[HISS+SOC] Ba2P (space group Fm-3m): bulk modulus B = 32 GPa
[r²SCAN-L] Z-phase TaCrN (space group P4/nmm): enthalpy of formation = -0.83 eV per atom